Task: estimate the RPBE ΔSCF on r2SCAN+rVV10 geometries result for a Sn atom (bonded to 4 N, and to O and Ir of the surface) of intact adsorbed Sn(NMe2)4 on 0.25 ML O(fcc)/Ir(111)-(2×2) (at a coverage of 0.98/nm²) (remark: its lab check passed, but had no case like this; partly dissociated, with a bond stretched by over 18%; its calibration, in a metal, may not carry over).
Answer: Sn 3d5/2 core-level binding energy relative to E<sub>F</sub> (calibrated against one experimental peak) 485.29 eV